Calculations on K2Tc3S6 in C2/c with r2SCAN yield a ΔEf of -1.01 eV/atom. Calculations on tetragonal Ir3Zn5 in I4/mmm with r2SCAN yield a minimum Ir–Zn interatomic distance of 2.58 angstrom and a distance between nearest zinc atoms of 2.62 angstrom. With r2SCAN, we obtain for orthorhombic ZnScAlO4 in Imma a theoretical minimum direct band gap of 4.05 eV. Calculations on K2SmMoO4(PO4) in Ibca with HSE06 (remark: 4f levels left out) yield a theoretical electronic band gap of 5.56 eV.